Computed values

SiO2 on Si(001) (model 3), Si dangling bond (backed by three Si, a model of the Pb1 centre) near the interface, 1.1 Å into the Si from interface 1, Fermi level at the VBM of Si, against H2 molecules by DFT (r2SCAN) (remark: one site in one model; not checked against measurements) => defect formation energy at charge +1, measured from the H-passivated configuration of the site 1.12 eV, defect formation energy at charge 0, measured from the H-passivated configuration of the site 0.99 eV, defect formation energy at charge -1, measured from the H-passivated configuration of the site 1.82 eV
O dangling bond (backed by one Al) near the interface of amorphous Al2O3 on monolayer WSe2, 1.2 Å into the amorphous Al2O3 from interface 2, Fermi level at the VBM of monolayer WSe2, against H2 molecules by HISS (remark: one site in one model; not checked against measurements) => defect formation energy at charge 0, measured from the H-passivated configuration of the site 2.92 eV